Calculated properties

Si(111) surface with each topmost Si atom capped by one OH, Cl atom (in Cl2MoO2; bonded to Mo; one of 2 alike) of reacted MoO2Cl2 (split into Cl2MoO (on O) and O (on Si)), coverage 0.87 per nm² by r2SCAN ΔSCF on r2SCAN+rVV10 geometries (remark: not checked against measurements; an idealized termination; other products may be lower) → Cl 2p3/2 core-electron binding energy shift (ΔCEBE) relative to Cl bound to Mo in an isolated MoO₂Cl₂ molecule -4.34 eV, initial-state contribution to the chlorine 2p3/2 chemical shift from chlorine bonded to molybdenum in MoO₂Cl₂ vapour -2.84 eV, core-hole screening part of the Cl 2p3/2 CLS relative to Cl bonded to Mo in an isolated MoO₂Cl₂ molecule -1.50 eV